Simulation summary

Calculations on an ordered monolayer of the phosphonic acid C10H6F17O3P (R-PO(OH)2 → RPO3H* + ½ H2, R = 1H,1H,2H,2H-perfluorodecyl) on bare Ru(0001) with optB88-vdW on rev-vdW-DF2 geometries (remark: not checked against measurements; a small difference, which magnifies errors) yield a differential reaction energy per molecule from 2.27 to 2.65 molecules/nm² (negative = favorable) of -4.1 eV and a differential reaction energy per molecule from 2.65 to 3.17 molecules/nm² (negative = favorable) of -4.2 eV.

With LAK on r²SCAN geometries, we obtain for an O atom (bonded to 3 In; 2.98 Å from the defect) at an O vacancy (charge +2; the missing O was bonded to 3 In; nearest metals In at 2.1 Å, In at 2.2 Å, In at 2.5 Å, In at 3.4 Å and In at 3.8 Å) in am-In₂O₃ (remark: such values missed their lab check; a learned potential made the glass) a ¹⁷O quadrupole coupling constant (C_Q) of 5.00 MHz.

Calculations on a Hf atom (in C7H11HfN; bonded to N and 5 C, and to 3 O of the surface) of the adsorbed product of the step O-H* + O-Hf(C5H5)(NMe2)2* → (O)2Hf(C5H5)(NMe2)* + HNMe2 (earlier: HfCp(NMe2)3 binds at O-H and loses NMe2 as HNMe2) on hydroxylated (001) face of monoclinic-phase ZrO₂ bearing 7.5 bridging OH groups per square nanometer (adsorbate coverage of 0.93 per nm²) with r²SCAN on r²SCAN+rVV10 geometries (remark: the product may have lower forms) yield a Bader charge on Hf in the ground state of 2.44 e, a Bader charge on Hf in the core-hole state, including the charge of the hole of 2.48 e and an increase in the adsorbate's Bader electron population with the core hole (an overestimate of the charge transfer) of 0.47.

With RPBE on r²SCAN geometries, we obtain for vacancy-assisted Fe migration in ZrN in Fm3̄m (on the Zr sublattice, in a pair with one Zr vacancy) (remark: the same calculation in r2SCAN missed its lab check) an activation energy of diffusion at a fixed vacancy concentration of 2.63 eV.